DFT results

r2SCAN ΔSCF on r2SCAN+rVV10 geometries run on Ir(111), with a quarter layer of O in fcc hollows (2×2), surface Ir atom (bonded to H and 9 Ir; 1.2 Å below the adsorbate-free surface's top heavy atom) beside reacted HCHO (split into CHO (on Ir and O) and H (on Ir)), coverage 0.98 per nm² (remark: other products may be lower) finished: Ir 4f7/2 XPS peak position on a Fermi-referenced binding-energy scale calibrated with one measured line = 60.69 eV, Ir 4f7/2 relative binding energy (substrate line set to zero) = -0.12 eV, initial-state contribution to the Ir 4f7/2 core-level shift relative to the substrate peak = -0.30 eV, ΔBE_final(Ir 4f7/2) vs. substrate peak = 0.18 eV